Computed values

DFT (r2SCAN) gives a Zn atom (bonded to 4 O; 3.76 Å from the defect) at an O vacancy holding two H (charge +2; as one H on metal and a hydroxyl; the missing O was bonded to 3 In and 1 Ga; nearest metals In at 2.1 Å, In at 2.2 Å, Ga at 2.3 Å, In at 2.4 Å and Ga at 3.4 Å) in InGaZnO4 (amorphous) (remark: not checked against measurements; a learned potential made the glass; without the cell's charged background, about 0.2 eV higher per unit of positive charge; with the core hole its sign may differ) an initial-state Zn 1s binding-energy shift (relative to its element's mean in the defect-free film) of -0.16 eV and an initial-state Zn 1s binding-energy shift (relative to the same atom without the defect) of -0.08 eV.